Computed values

According to r2SCAN+rVV10, BiPt₂Se₃ (space group P3̄m1, trigonal) has a 6s-projected local density of states at the Fermi level per eV per bismuth atom of 0.025, a 6p-projected local density of states at the Fermi level per eV per bismuth atom of 0.89, a 5d-projected local density of states at the Fermi level per eV per platinum atom of 0.26 and a 4p-projected local density of states at the Fermi level per eV per selenium atom of 0.25.

At the r2SCAN+rVV10 level, La₈Sb₄AsSe₃ (space group R3̄m, rhombohedral) shows a 5d-projected local density of states at the Fermi level per eV per lanthanum atom of 0.58, a 4f-projected local density of states at the Fermi level per eV per lanthanum atom of 0.099, a 5s-projected local density of states at the Fermi level per eV per antimony atom of 0.002, a 5p-projected local density of states at the Fermi level per eV per antimony atom of 0.095, a 4s-projected local density of states at the Fermi level per eV per arsenic atom of 0.002 and a 4p-projected local density of states at the Fermi level per eV per arsenic atom of 0.076.

At the r2SCAN meta-GGA level, CoSi₆₄ (space group P4̄3m, cubic) shows a 3d-projected local density of states at the Fermi level per eV per cobalt atom of 1.28 and a 3p-projected local density of states at the Fermi level per eV per silicon atom of 0.015.

At the r2SCAN meta-GGA level, Ca2Cu3AgGe4 (space group P-4m2) shows a 3d-projected local density of states at the Fermi level per eV per calcium atom of 0.26, a 3d-projected local density of states at the Fermi level per eV per copper atom of 0.13, a 4d-projected local density of states at the Fermi level per eV per silver atom of 0.11, a 4s-projected local density of states at the Fermi level per eV per germanium atom of 0.055 and a 4p-projected local density of states at the Fermi level per eV per germanium atom of 0.49.